Computed values

## CdCl₂(0001) (R-3m)/CdO(100) (Fm-3m) interface
r²SCAN+rVV10 results
work of separation: 0.35 J/m²
shortest distance across: 2.98 Å
interface dipole: -0.41 eV